{"compound": "clean Cu2O(111) surface", "system": "surface Cu atom (bonded to O, and to Cl of the adsorbate; 0.7 Å below the adsorbate-free surface's top heavy atom; Cu-O 1.88 Å, Cu-adsorbate Cl 2.23 Å) beside reacted Si(nPr)Cl3 (split into C3H7Cl2Si (on Cu and O) and Cl (on Cu)), adsorbed at an areal density of 0.81/nm²", "method": "PBEsol ΔSCF on r2SCAN+rVV10 geometries", "remark": "its lab check passed, but had no case like this; another termination may be more stable; the surface is metastable, as it has a lower form; includes a rearrangement of the slab; other products may be lower; less sure for a transition metal in a compound", "core-level Cu 2p3/2 binding-energy shift (relative to the substrate's own line) [eV]": 0.39}